Computed values

We ran rSCAN on ScGaAs2 in P3m1, no. 156 and found that its hole effective mass m_h* harmonically averaged over directions is 0.238 m₀.
We ran RPBE on InScN2 in P4/mmm (remark: doubtful: the gap is so narrow that the bands may be inverted) and found that its hole effective mass m_h* harmonically averaged over directions is 0.552 m₀.
When MgZn3Cd2O6 in Cm, no. 8 (-2% biaxial strain in the (100) plane) is calculated with DFT (PBE), the hole effective mass m_h* harmonically averaged over directions is 0.407 m₀, the strain-induced change in total energy is 4.819 meV per atom and the average of the two in-plane principal stresses (tension taken as positive) is -2.663 GPa.
We ran DFT (r2SCAN) on HfZrSn2Se8 in C2, no. 5 (remark: doubtful) and found that its hole effective mass m_h* harmonically averaged over directions is 0.688 m₀.
We ran DFT (PBEsol) on tantalum pentoxide (Ta2O5) in Pmmn, no. 59 (+3% biaxial strain in the (100) plane) and found that its hole effective mass m_h* harmonically averaged over directions is 2.584 m₀, its strain-induced change in total energy is 25.77 meV per atom and its average of the two in-plane principal stresses (tension taken as positive) is 9.317 GPa.
When Ba4Ti2PtO10 in Cmce, no. 64 is calculated with DFT (r2SCAN) (remark: doubtful), the hole effective mass m_h* harmonically averaged over directions is 2.550 m₀.
When Pb2ZrHfO6 in Cm is calculated with mBJ (remark: doubtful), the hole effective mass m_h* harmonically averaged over directions is 0.959 m₀.
When a sheet of WMoSe4 (+0.75% uniaxial strain along a shortest lattice vector) is calculated with GLLB-SC, the hole effective mass m_h* harmonically averaged over directions is 0.529 m₀.
When SnSi4C5 in Imm2, no. 44 (+0.5% biaxial strain in the (001) plane) is calculated with DFT (LDA), the hole effective mass m_h* harmonically averaged over directions is 0.595 m₀.
When 2H-silicon carbide in P63mc, no. 186 (+1.6% biaxial strain in the (10-10) plane, other dimensions held) is calculated with DFT (PBEsol), the hole effective mass m_h* harmonically averaged over directions is 0.658 m₀, the strain-induced change in total energy is 8.466 meV per atom and the average of the two in-plane principal stresses (tension taken as positive) is 8.729 GPa. When unstrained SiC (6H, P63mc) is measured, the hole mass is 1 m_e.
When sodium chromite (NaCrO2) in C2/m, no. 12 (+3% uniaxial strain along [001], other dimensions held) is calculated with DFT (PBEsol), the hole effective mass m_h* harmonically averaged over directions is 2.394 m₀, the largest single-site spin moment (m_max) is 2.693 μB, the strain-induced change in total energy is 5.534 meV per atom and the uniaxial normal stress (compression negative) is 6.116 GPa.
When CdMgTe2 in P3m1, no. 156 is calculated with GLLB-SC, the hole effective mass m_h* harmonically averaged over directions is 0.380 m₀.
When ZrTi3O8 in C222, no. 21 (+1.6% biaxial strain in the (010) plane) is calculated with DFT (r2SCAN) (remark: doubtful), the hole effective mass m_h* harmonically averaged over directions is 2.176 m₀.
When Ga4TeSe2S in P3m1, no. 156 (-1% uniaxial strain along [11-20]) is calculated with PBE+D3(BJ) (remark: doubtful: the gap is so narrow that the bands may be inverted), the hole effective mass m_h* harmonically averaged over directions is 0.252 m₀.
When yttrium orthoaluminate (YAlO3) in R3m, no. 160 is calculated with DFT (PBEsol), the hole effective mass m_h* harmonically averaged over directions is 3.485 m₀.
We ran r²SCAN+D3(BJ) on YScInN3 in P3m1, no. 156 (remark: doubtful) and found that its hole effective mass m_h* harmonically averaged over directions is 0.434 m₀.
When Zr2GeSiO8 in I-4 (-3.6% uniaxial strain along [001]) is calculated with DFT (PBE) (remark: doubtful), the hole effective mass m_h* harmonically averaged over directions is 2.400 m₀.
When BaPbZr2O6 in Pmm2, no. 25 (-1.6% uniaxial strain along [001]) is calculated with LAK (remark: doubtful), the hole effective mass m_h* harmonically averaged over directions is 1.671 m₀.
We ran r²SCAN+D3(BJ) on Li2CuBr3 in P-3m1, no. 164 (remark: doubtful) and found that its hole effective mass m_h* harmonically averaged over directions is 2.051 m₀.
When defect chalcopyrite mercury gallium selenide is calculated with PBE+D3(BJ), the hole effective mass m_h* harmonically averaged over directions is 0.247 m₀.
When MgSn5O6 in Cm, no. 8 (+1.6% uniaxial strain along [010]) is calculated with DFT (r2SCAN), the hole effective mass m_h* harmonically averaged over directions is 0.888 m₀, the strain-induced change in total energy is 2.395 meV per atom and the uniaxial normal stress (compression negative) is 2.930 GPa.
We ran PBE+D3(BJ) on MgPb2S2Se in Imm2, no. 44 and found that its hole effective mass m_h* harmonically averaged over directions is 0.255 m₀.
We ran DFT (r2SCAN) on RbYOSe in Pmm2, no. 25 (remark: doubtful) and found that its hole effective mass m_h* harmonically averaged over directions is 0.663 m₀.
When MgZnGa4O8 in F-43m, no. 216 is calculated with DFT (LDA), the hole effective mass m_h* harmonically averaged over directions is 2.181 m₀.
When MgAl4HfN6 in Cm, no. 8 is calculated with DFT (PBEsol) (remark: doubtful: the k-points may have missed a band edge, or a crossing of bands), the hole effective mass m_h* harmonically averaged over directions is 1.633 m₀.
We ran DFT (PBE) on Hf2ZrSiO8 in Cm, no. 8 (at 10 GPa) (remark: doubtful) and found that its hole effective mass m_h* harmonically averaged over directions is 2.622 m₀.
We ran DFT (r2SCAN) on CaZn3O4 in I-42m, no. 121 and found that its hole effective mass m_h* harmonically averaged over directions is 1.155 m₀.
We ran DFT (PBE) on LiLaHfTiO6 in F-43m, no. 216 (at 10 GPa) (remark: doubtful) and found that its hole effective mass m_h* harmonically averaged over directions is 1.417 m₀.
When tetragonal zirconia (-1.2% biaxial strain in the (110) plane) is calculated with mBJ (remark: doubtful), the hole effective mass m_h* harmonically averaged over directions is 1.508 m₀.
We ran DFT (PBEsol) on SnSiO4 in C2, no. 5 (+1.6% uniaxial strain along [010], other dimensions held) (remark: doubtful) and found that its hole effective mass m_h* harmonically averaged over directions is 6.914 m₀.
When GaNbO4 in P21/c (on the lattice of AlNbO4) is calculated with DFT (PBEsol), the hole effective mass m_h* harmonically averaged over directions is 1.808 m₀.
When Sc2InGa2N5 in R-3m, no. 166 is calculated with LAK, the hole effective mass m_h* harmonically averaged over directions is 0.760 m₀.